DFT results

monoclinic Ag2CdSiS3Te (space group Pm) | DFT-HSE06 | ΔE vs. Cm order: 0.191 meV/atom
orthorhombic Cu2CdSnSe3Te (space group Aem2) | DFT-r2SCAN | ΔE vs. Cm order: 0.979 meV/atom